In₄AlP₄As [R3m, rhombohedral] by DFT (PBEsol) -> formation energy -0.2 eV/atom
Sn₂SeTe [Cm, monoclinic] by DFT-LDA -> volume 27 Å³/atom